crystal  system  theory  remark  ⁷¹Ga quadrupole coupling constant (C_Q) [MHz]
amorphous In-Ga-Zn-O (In:Ga:Zn = 2:1:2)  Ga atom (bonded to 4 O; 3.69 Å from the defect) at an O vacancy (charge +2; the missing O was bonded to 2 In, 1 Ga and 1 Zn; nearest metals Zn at 2.0 Å, Ga at 2.4 Å, In at 2.4 Å, In at 2.4 Å and Zn at 3.2 Å)  LAK on r2SCAN geometries  such values missed their lab check; a learned potential made the glass; includes a lasting rearrangement of the glass  10.4
amorphous In-Ga-Zn oxide (In:Ga:Zn = 1:1:2)  Ga atom (bonded to 5 O at 1.85 to 2.01 Å), defect-free, quenched sample 1  LAK on r2SCAN geometries  such values missed their lab check; a learned potential made the glass  -12.0